We ran r2SCAN on Hf$_4$AlC$_2$S (No. 187) and found that its plasma frequency is 3.2 eV, its rms Fermi velocity is 0.57 ×10⁶ m/s, its logarithmic average phonon frequency ω$_{log}$ is 22 meV, its α²F(ω)/ω-weighted RMS phonon energy is 32 meV, its Eliashberg function moment 2∫ω α²F(ω) dω is 180 meV² and its λ-weighted median phonon energy is 20 meV. We ran r2SCAN + SOC on the mercury zinc selenide HgZn$_2$Se$_3$ (No. 9) (remark: The undoped crystal's own electrons and holes change the coefficient by 10 μV/K or more up to 10¹⁸ per cm³ at 900 K, and the second set's often at heavier doping and lower temperature too. Those values hang on the gap, and on giving electrons and holes the same relaxation time. r2SCAN usually makes a gap too narrow. HSE06 gives these bands a gap of 1.32 eV) and found that its intrinsic Seebeck coefficient along the direction of highest electrical conductivity at 600 K is -507 μV/K, its intrinsic Seebeck coefficient along the direction of highest electrical conductivity at 900 K is -332 μV/K, its zero-doping Seebeck coefficient at 600 K in the second most conductive principal direction is -544 μV/K, its zero-doping Seebeck coefficient at 900 K in the second most conductive principal direction is -358 μV/K, its intrinsic thermopower along the third most conductive direction at 600 K is -499 μV/K and its intrinsic thermopower along the third most conductive direction at 900 K is -324 μV/K. When CrPTeS$_3$ (No. 12) (calculated at 600 K) is calculated with r2SCAN+rVV10, the phononic part of the thermal conductivity for heat flow along the crystallographic a axis is 3.8 W/m·K, the lattice thermal conductivity along [010] is 2.7 W/m·K and the κ$_{lat}$ (c axis) is 0.63 W/m·K. When the hafnium tantalum molybdenum oxide HfTaMoO$_6$ (No. 163) (calculated at 600 K) is calculated with r2SCAN+U, the phonon frequency below which 50% of the heat is carried is 56 1/cm and the phonon frequency below which 90% of the heat is carried is 212 1/cm. When mobile electrons in Ag$_2$GaBSe$_4$ (No. 82) is calculated with r2SCAN + SOC, the Seebeck coefficient α for a doping density of 1e+18/cm³ at 300 K is -237 μV/K, the Seebeck coefficient α for a doping density of 1e+19/cm³ at 300 K is -84 μV/K and the Seebeck coefficient α for a doping density of 1e+20/cm³ at 300 K is -23 μV/K. We ran r2SCAN + SOC on the hafnium telluride HfTe$_5$ (No. 63) (remark: The undoped crystal's own electrons and holes change the coefficient by 10 μV/K or more up to 10¹⁹ per cm³ at 300 K, up to 10²⁰ at 600 K and up to 10²⁰ at 900 K, and the second set's often at heavier doping and lower temperature too. Those values, of which some even have their sign reversed, hang on the gap, and on giving electrons and holes the same relaxation time. r2SCAN can close a real gap. HSE06 gives these bands a gap of 0.06 eV) and found that its σ$_{cc}$/τ at zero doping and T = 300 K is 2.8 ×10¹⁸ per Ω m s, its σ$_{cc}$/τ at zero doping and T = 600 K is 13 ×10¹⁸ per Ω m s and its σ$_{cc}$/τ at zero doping and T = 900 K is 26 ×10¹⁸ per Ω m s. When KSeCN (No. 14) is calculated with r2SCAN and r2SCAN+rVV10, the ion-clamped dielectric constant is 2.80, the lattice contribution to the static dielectric constant is 2.06, the refraction index is 1.67, the double refraction is 0.188, the electronic zero-frequency reflectivity R(0) is 0.064 and the electronic polarizability α$_e$ is 8.33 Å³ per formula unit. We ran r2SCAN+U on MnTaO4 (C2/m) and found that its average phonon frequency of the Mn atoms is 274 1/cm, its average phonon frequency of the Ta atoms is 188 1/cm and its average phonon frequency of the O atoms is 448 1/cm. When holes in cadmium beryllium sulfide CdBeS$_2$ (No. 122) is calculated with HSE06 + SOC, the Seebeck coefficient α for a doping density of 1e+18/cm³ at 600 K is 678 μV/K, the Seebeck coefficient α for a doping density of 1e+19/cm³ at 600 K is 481 μV/K, the Seebeck coefficient α for a doping density of 1e+20/cm³ at 600 K is 293 μV/K and the Seebeck coefficient α for a doping density of 1e+21/cm³ at 600 K is 137 μV/K. When Ti(CO$_3$)$_2$ (No. 14) is calculated with r2SCAN, the maximum phonon frequency is 1660 1/cm, the highest Γ-point LO phonon wavenumber is 1655 1/cm, the average phonon frequency ⟨ω⟩ is 600 1/cm, the θ$_D$ (from mean phonon frequency) is 1151 K, the largest gap in the vibrational density of states (VDOS) is 340 1/cm and the ZPE is 111.6 meV atom⁻¹. When holes in tungsten molybdenum sulfide WMoS$_4$ (No. 164) is calculated with HSE06 + SOC, the Seebeck coefficient α for a doping density of 1e+18/cm³ at 300 K is 448 μV/K, the Seebeck coefficient α for a doping density of 1e+19/cm³ at 300 K is 252 μV/K, the Seebeck coefficient α for a doping density of 1e+20/cm³ at 300 K is 75 μV/K and the Seebeck coefficient α for a doping density of 1e+21/cm³ at 300 K is 34 μV/K. We ran r2SCAN on CoGe (Pnma) (at 300 K) and found that its 3rd-order/2nd-order force ratio in percent for thermal displacements with classical statistics is 16, its four-phonon share of heat-carrying phonon scattering in per cent is 7 and its percentage of lattice thermal conductivity from wave-like tunnelling is 1. When ScSiTe$_3$ (No. 162) is calculated with r2SCAN and r2SCAN+rVV10, the highest polar LO phonon frequency is 369 1/cm. We ran HSE06 + SOC on electrons in HfZrTiNi2Pd2As4 (Pm) and found that its maximum PF/τ at 300 K is 4.1 ×10¹⁰ W/(m K² s), its maximum PF/τ at 600 K is 12 ×10¹⁰ W/(m K² s) and its maximum PF/τ at 900 K is 12 ×10¹⁰ W/(m K² s). We ran r2SCAN on the zinc manganese selenide Zn$_3$MnSe$_4$ (No. 121) and found that its distance between the nearest zinc and selenium atoms is 2.45 angstrom and its distance between the nearest manganese and selenium atoms is 2.53 angstrom. When the zinc scandium gallium oxide ZnScGaO$_4$ (No. 160) (calculated at 600 K) is calculated with r2SCAN, the phonon frequency below which 50% of the heat is carried is 73 1/cm and the phonon frequency below which 90% of the heat is carried is 219 1/cm. We ran HSE06 on Ti$_2$Si$_2$O$_7$ (No. 12) and found that its ion-clamped dielectric constant is 3.45, its refraction index is 1.86, its double refraction is 0.055, its electronic zero-frequency reflectivity R(0) is 0.090 and its electronic polarizability α$_e$ is 13.0 Å³ per formula unit. When V3O3(PO4) (R3m) is calculated with r2SCAN+U, the distance between the nearest phosphorus and oxygen atoms is 1.52 angstrom and the distance between the nearest vanadium and oxygen atoms is 1.90 angstrom. When Na4CdP2 (R-3m) is calculated with r2SCAN+rVV10, the formation energy from the elements is -0.4 eV/atom. When the hafnium titanium carbide Hf$_4$TiC$_5$ (No. 87) is calculated with r2SCAN, the average phonon frequency of the Hf atoms is 163 1/cm, the average phonon frequency of the Ti atoms is 258 1/cm and the average phonon frequency of the C atoms is 564 1/cm. We ran r2SCAN+U on Mg2NiNb2O8 (C2/c) and found that its r.m.s. amplitude of vibration of magnesium parallel to the a axis at 298 K is 0.085 angstrom, its √⟨u_b²⟩ of Mg at 298 K is 0.071 angstrom, its √⟨u_c²⟩ of Mg at 298 K is 0.069 angstrom, its r.m.s. amplitude of vibration of nickel parallel to the a axis at 298 K is 0.072 angstrom, its √⟨u_b²⟩ of Ni at 298 K is 0.071 angstrom and its √⟨u_c²⟩ of Ni at 298 K is 0.066 angstrom. We ran HSE06 + SOC on the silver zinc gallium selenide AgZn$_2$GaSe$_4$ (No. 6) and found that its intrinsic σ/τ along the most conductive axis at 300 K is 4.8e-05 ×10¹⁸ per Ω m s, its intrinsic σ/τ along the most conductive axis at 600 K is 0.025 ×10¹⁸ per Ω m s, its intrinsic σ/τ along the most conductive axis at 900 K is 0.25 ×10¹⁸ per Ω m s, its relaxation-time-normalized conductivity at 300 K (undoped, second-highest principal value) is 3.1e-05 ×10¹⁸ per Ω m s, its relaxation-time-normalized conductivity at 600 K (undoped, second-highest principal value) is 0.017 ×10¹⁸ per Ω m s and its relaxation-time-normalized conductivity at 900 K (undoped, second-highest principal value) is 0.18 ×10¹⁸ per Ω m s. We ran r2SCAN on SrZrGeO$_5$ (No. 15) and found that its maximum phonon frequency is 859 1/cm, its average phonon frequency ⟨ω⟩ is 353 1/cm, its θ$_D$ (from mean phonon frequency) is 677 K, its largest gap in the vibrational density of states (VDOS) is 47 1/cm, its ZPE is 65.6 meV atom⁻¹ and its specific heat at constant volume at 298 K is 0.462 J g⁻¹ K⁻¹. When mobile electrons in Hg$_2$SnSiP$_4$ (No. 82) is calculated with r2SCAN + SOC (remark: The undoped crystal's own electrons and holes change the coefficient by 10 μV/K or more up to 10¹⁸ per cm³ at 900 K, and the second set's often at heavier doping and lower temperature too. Those values hang on the gap, and on giving electrons and holes the same relaxation time. r2SCAN usually makes a gap too narrow. HSE06 gives these bands a gap of 1.17 eV), the peak thermoelectric power factor per relaxation time at 300 K for a thermopower magnitude of 100 μV/K or more is 1.0 ×10¹⁰ W/(m K² s) and the peak thermoelectric power factor per relaxation time at 600 K for a thermopower magnitude of 100 μV/K or more is 12 ×10¹⁰ W/(m K² s). We ran HSE06 + SOC on holes in γ-Ge$_3$N$_4$ (No. 227) and found that its maximum PF/τ at 300 K is 74 ×10¹⁰ W/(m K² s), its maximum PF/τ at 600 K is 100 ×10¹⁰ W/(m K² s) and its maximum PF/τ at 900 K is 110 ×10¹⁰ W/(m K² s). We ran r2SCAN on the lanthanum bismuth aluminum oxide LaBiAl$_2$O$_6$ (No. 44) and found that its elastic constant C$_{44}$ is 150 GPa, its elastic constant C$_{55}$ is 62.6 GPa and its elastic constant C$_{66}$ is 146 GPa. We ran r2SCAN on the calcium zinc phosphide CaZnP (No. 12) (calculated at 600 K) and found that its median MFP of heat-carrying phonons is 15 nm, its median speed of heat-carrying phonons is 2.7 km s⁻¹ and its median relaxation time of heat-carrying phonons is 4.8 ps. When VAu$_4$ intermetallic (No. 87) (calculated at 300 K) is calculated with r2SCAN, the phonon frequency below which 50% of the heat is carried is 42 1/cm and the phonon frequency below which 90% of the heat is carried is 92 1/cm. We ran r2SCAN on the lithium indium fluoride LiInF$_4$ (No. 60) (calculated at 300 K) and found that its 3rd-order/2nd-order force ratio in percent for thermal displacements with classical statistics is 22, its four-phonon share of heat-carrying phonon scattering in per cent is 9 and its percentage of lattice thermal conductivity from wave-like tunnelling is 15. We ran r2SCAN + SOC on holes in Ba3AsN (C2/m) and found that its Seebeck coefficient α for a doping density of 1e+18/cm³ at 600 K is 484 μV/K, its Seebeck coefficient α for a doping density of 1e+19/cm³ at 600 K is 293 μV/K, its Seebeck coefficient α for a doping density of 1e+20/cm³ at 600 K is 144 μV/K and its Seebeck coefficient α for a doping density of 1e+21/cm³ at 600 K is 99 μV/K. When Hg$_2$Ge$_2$AsP$_3$ (No. 5) is calculated with HSE06 + SOC, the undoped electrical conductivity over relaxation time at 300 K is 5e-05 ×10¹⁸ per Ω m s, the undoped electrical conductivity over relaxation time at 600 K is 0.019 ×10¹⁸ per Ω m s and the undoped electrical conductivity over relaxation time at 900 K is 0.18 ×10¹⁸ per Ω m s. We ran r2SCAN on the strontium neptunium fluoride SrNp$_2$F$_{12}$ (No. 140) and found that its maximum phonon frequency is 599 1/cm, its highest Γ-point LO phonon wavenumber is 594 1/cm, its average phonon frequency ⟨ω⟩ is 243 1/cm, its θ$_D$ (from mean phonon frequency) is 467 K, its largest gap in the vibrational density of states (VDOS) is 40 1/cm and its ZPE is 45.2 meV atom⁻¹.